First-principles data

* Al2CoY (Cmcm, no. 63): DFT (r2SCAN) density 4.75 g/cm³, energy above competing phases 15 meV/atom, cohesive energy 4.50 eV/atom, states at Fermi level 0.73 per eV per atom
* ordered Hf0.5Ti0.5O2(0 0 1) surface (C2/m, no. 12), on: cation: DFT (r2SCAN) adsorption energy of H2O on a metal or metalloid ion -0.85 eV, adsorption energy of NH3 on a metal or metalloid ion -1.12 eV, adsorption energy of H2O on a metal or metalloid ion less that of NH3 0.27 eV
* CdHg2TeSe2(3 1 0) surface (Cmc21, no. 36): r2SCAN+rVV10 surface energy 0.29 J/m2
* AlMnSi(1 0 5) surface (I4mm, no. 107), no spin: DFT (r2SCAN) (remark: may be polar) surface energy 2.37 J/m2
* Fe3Pd8 (C2/m), (113) surface: DFT (r2SCAN) surface energy 1.60 J/m2
* ThNdB2CN3 (R32, no. 155): DFT (r2SCAN) energy of formation -1.22 eV/atom
* charge-ordered V2AlO4: DFT (r2SCAN) energy of formation -2.83 eV/atom
* Cu2Pd5La (I4/mmm, no. 139): DFT (r2SCAN) shear modulus 43 GPa, Young's modulus 117 GPa
* PbScIn9HfB12O36(10-10) surface (P3, no. 143): DFT (r2SCAN) surface energy 1.21 J/m2
* YCu3I6 (P-31c): DFT (r2SCAN) volume 41.6 Å³/atom
* HgTa2C (P63/mmc, no. 194): r2SCAN+rVV10 net moment 0.00 μB/atom
* Ga2RuLa6(11-20) surface (P-62m, no. 189): DFT (r2SCAN) surface energy 0.85 J/m2
* Mn3NiCu2O8 (P4332, no. 212): r2SCAN+U volume 10.2 Å³/atom
* orthorhombic ZrSrO3 (Pnma, no. 62): DFT (r2SCAN) net moment 0.00 μB/atom
* V2CrAlO6 (R3, no. 146): hybrid DFT (HSE06) calculated least direct gap 2.85 eV, density 4.80 g/cm³, energy above competing phases 29 meV/atom
* Ga2Hg2S5 (C2, no. 5): DFT (r2SCAN) binding energy of a hydrogen-like donor 17.4 meV, orbital radius of a hydrogen-like donor 30.2 Å, static permittivity that screens a point charge 13.8
* CuV2O6 (Cmmm): hybrid DFT (HSE06) energy of formation -2.01 eV/atom
* V5W15Mo2SnBi (I4mm): DFT (r2SCAN) density 15.03 g/cm³, cohesive energy 6.66 eV/atom, states at Fermi level 0.489 per eV per atom
* ReW16MnS36 (Pm, no. 6): r2SCAN+rVV10 volume 18.1 Å³/atom
* Ti3Ge2N2 (P-3m1, no. 164): DFT (r2SCAN) shear modulus 96 GPa, Young's modulus 244 GPa
* AlMgSi10BO24 (P1, no. 1): DFT (r2SCAN) bulk modulus 49 GPa
* 2H-MoTe2 (P63/mmc, no. 194): r2SCAN+rVV10 exfoliation energy 22.5 meV/Å²
* Co14Y21RbSi14Cl14 (P-3, no. 147): r2SCAN+rVV10 density 4.10 g/cm³, energy above competing phases 52 meV/atom, cohesive energy 5.12 eV/atom, states at Fermi level 0.54 per eV per atom
* Ga6CdCu2Ti3 (P4/mmm, no. 123): r2SCAN+rVV10 energy of formation -0.36 eV/atom